DFT results

rhodium interstitial in amorphous LaAlO3, charge state q = +2, lowest-energy site per supercell, averaged over supercells
functional: r2SCAN meta-GGA
remark: this method missed its lab check; a learned potential made the glass
distance from Rh to its nearest neighbor: 2.02 Å

cubic Nb [Im-3m], Nb-site Rh impurity at the screw dislocation (b = 1/2⟨111⟩), b = 1/2⟨111⟩, ξ ∥ ⟨111⟩, defect repeated periodically every 8.5 Å along the line
functional: DFT (PBEsol)
Rh nearest-neighbour distance at the dislocation core: 2.73 Å
net charge of Rh at the dislocation core from Löwdin population analysis: 0.21 e
distance of the lowest-energy site from the dislocation core centre: 8.9 Å
Voronoi excess volume of its most favourable core site before segregation: -0.6 %